When the F_{O}-H_{i} complex in α-quartz SiO2 (P3221) (total magnetic moment 1 μB for q = -1 and 0 μB for q = -2) is calculated with r2SCAN (remark: it has rearranged away from the named sites; one charge is never the lowest (negative U); the pair isn't bound at some charges; one vibration describes it poorly; such values missed their lab check), the Huang Rhys factor (charge -1, from the geometry of charge -2) is 48, the effective phonon energy (charge -1, along the -1/-2 configuration coordinate) is 30 meV, the Huang Rhys factor (charge -2, from the geometry of charge -1) is 55, the effective phonon energy (charge -2, along the -1/-2 configuration coordinate) is 33 meV and the emission width at 0 K (hole capture at charge -2) is 0.62 eV.